| crystal | symmetry | case | theory | remark | configuration-coordinate difference ΔQ between the q = -1 and q = -2 equilibrium geometries [amu^½ Å] | peak atomic displacement for the -1/-2 charge-state pair [Å] |
|---|---|---|---|---|---|---|
| α-Al2O3 | R-3c | interstitial Fe (Fe(i)), net spin 1 μB at charge -1 and 2 μB at charge -2 | hybrid DFT (HSE06) | one charge is never the lowest (negative U); the spin is unsure | 6.23 | 0.65 |